Nb2O5 (P2): theory against experiment

Density: calculated: HSE 5.13 g/cm³ | expt.: 4.55 g/cm³ (H, 298 K, X-ray density)